[r²SCAN] BaPd₄SbAs₂ in P4/mmm (remark: metallic, and in good metals electrons carry most of the heat): minimum lattice thermal conductivity = 0.54 W m-1 K-1
[r²SCAN] Ti3PtO in I4/mcm (remark: metallic, and in good metals electrons carry most of the heat): minimum lattice thermal conductivity = 1.0 W m-1 K-1